Calculated properties

Crystal  Space group  System  Functional  Remark  ³¹P isotropic hyperfine interaction a<sub>iso</sub> [MHz]  Dipolar ³¹P hyperfine coupling T (A∥ = A<sub>iso</sub> + 2T) [MHz]
zinc-blende GaP  F-43m  Ti on Ga's site, charge -1, spin 1, about Td symmetry, nucleus: P with 3 Ga at 2.33 Å and 1 Ti at 2.45 Å, 2.45 Å from the atom with the most spin, mean of 4 alike  r2SCAN on HSE06 geometries  the isotropic part lacks core polarization  -47.8  -1.33